Computed values

MnS2Sc2Se2 (P1) was studied in PET-OMat-S (machine-learned potential), where its E_form equals -1.24 eV per atom. ordered Cd0.75Hg0.25S (Cmmm) was studied in PBEsol, where its ρ equals 6.917 g/cc, its average nearest-neighbor distance equals 2.626 Å, its cell length a equals 7.645 Å, its lattice parameter b equals 10.94 Å, its c equals 3.826 Å and its avg. NN distance at the Cd site (6 neighbors) equals 2.711 Å.